Computed values

Calculations on CH2CHCH2 adsorbed on Si-terminated CoSi2(111) with rev-vdW-DF2 (remark: this method missed its lab check) yield a reaction energy of formation from gaseous CH4 and gaseous H2 of 2.45 eV.